Q: What does r2SCAN+rVV10 give for Pt/Ru(0001) (single adatom, 1.5% biaxial compression)?
A: The distance to the nearest Ru atom (at its lowest site) is 2.53 Å, the height above the clean surface's outermost atom (at its lowest site) is 1.99 Å, the Bader charge (at its lowest site) is -0.38 e, the magnitude of its Hirshfeld spin moment (at its lowest site) is 0.00 μB and the energy in the hcp hollow less that in the fcc hollow is -0.150 eV.